Q: What does HSE06 give for Na on Zn's site next to Na on Zn's site in wurtzite ZnO (P63mc) (charge -1, spin 1/2, about Cs symmetry, nucleus: Zn with 4 O at 1.94 to 1.98 Å, 1.98 Å from the atom with the most spin, mean of 2 alike) (remark: the isotropic part lacks core polarization)?
A: The ⁶⁷Zn HFC tensor eigenvalue of least magnitude is -15.1 MHz, the ⁶⁷Zn principal hyperfine coupling constant (intermediate in magnitude) is -15.3 MHz and the ⁶⁷Zn A-tensor principal value (largest by magnitude) is -20.6 MHz.